Calculated properties

When a (2 2 1) slab of tetragonal Hf2WSi2 [P4/mbm] is calculated with r2SCAN, the surface energy γ is 2.43 J m⁻². When the (10-10) surface of Li2NbF6 [P-31m] is calculated with r2SCAN, the surface energy γ is 0.34 J m⁻². We ran r2SCAN on a (0 2 1) slab of triclinic Cs8K4La4H3F21 [P-1] and found that its surface energy γ is 0.27 J m⁻². When a (3 1 -2) slab of monoclinic thallium(I) trithiocarbonate [C2/c] is calculated with r2SCAN+rVV10, the surface energy γ is 0.30 J m⁻². When a (0 0 1) slab of tetragonal Ti3Fe9Al4 [P4/mmm] is calculated with r2SCAN, the surface energy γ is 2.05 J m⁻². We ran r2SCAN on a (1 1 2) slab of orthorhombic VSeS [Imma] (remark: perhaps lowered by a distortion) and found that its surface energy γ is 0.29 J m⁻². When a (0 1 0) slab of orthorhombic RhNbO4 [Cmmm] is calculated with r2SCAN, the surface energy γ is 0.90 J m⁻². We ran r2SCAN on the (121) surface of MnFe2B [Pnma] and found that its surface energy γ is 2.68 J m⁻². When the (121) surface of Li6Cu4MgZn4Si5S20 [I-4] is calculated with r2SCAN, the surface energy γ is 0.54 J m⁻². When a (2 1 0) slab of orthorhombic HoErReB6 [Pbam] is calculated with r2SCAN+rVV10, the surface energy γ is 3.02 J m⁻². We ran r2SCAN+rVV10 on a (0 0 1) slab of triclinic MnW4(NO)(N3)23 [P1] and found that its surface energy γ is 0.12 J m⁻². When a (1 1 2) slab of tetragonal SrNi2B2C [I4/mmm] (no spin) is calculated with r2SCAN, the surface energy γ is 1.14 J m⁻². We ran PBEsol on the (001) surface of Pt2Zn [Pmma] and found that its surface energy γ is 1.71 J m⁻². When a (1 0 1) slab of orthorhombic CoPtP [Pnma] (no spin) is calculated with r2SCAN, the surface energy γ is 1.54 J m⁻². When a (20-21) slab of hexagonal Li11N4H [P63mc] is calculated with r2SCAN, the surface energy γ is 0.68 J m⁻². When a (1 1 0) slab of cubic RhZnSb [F-43m] is calculated with r2SCAN+rVV10, the surface energy γ is 1.24 J m⁻². When a (1 0 0) slab of cubic RbThTi2O6 [Pm-3m] is calculated with r2SCAN, the surface energy γ is 0.75 J m⁻². When the (111) surface of Y6Ni23 [Fm-3m] is calculated with r2SCAN, the surface energy γ is 1.88 J m⁻². When a (1 0 0) slab of orthorhombic ordered AlAs0.5P0.5 [Pmc21] is calculated with r2SCAN, the surface energy γ is 0.85 J m⁻². When the (010) surface of CuSc31Se32S16 [C2/m] is calculated with r2SCAN, the surface energy γ is 0.48 J m⁻². We ran r2SCAN on a (0001) slab of hexagonal LiAlC [P63mc] (remark: may be polar) and found that its surface energy γ is 1.46 J m⁻². When a (0 0 1) slab of tetragonal CoGa3 [P42/mnm] (no spin) is calculated with r2SCAN+rVV10, the surface energy γ is 1.42 J m⁻². When a (1 0 1) slab of tetragonal germanium disulfide [I-42d] is calculated with r2SCAN+rVV10, the surface energy γ is 0.69 J m⁻². When the (100) surface of Li3TlTiSe4 [Pnma] is calculated with r2SCAN+rVV10, the surface energy γ is 0.31 J m⁻².